Simulation summary

Task: estimate the PBEsol result for the neutral point defect V_Al in AlGaF₆ (P4/mmm, tetragonal) (32-atom cell).
Answer: mean outward NN displacement Δr around the defect 0.006 Å and largest displacement magnitude among host-lattice atoms 0.061 Å